First-principles data

Formula	Symmetry	System	Theory	Volume [Å3/atom]
HfTa2C3	C2/m	+3% uniaxial strain along [010]	PET-OMat-S (machine-learned potential)	12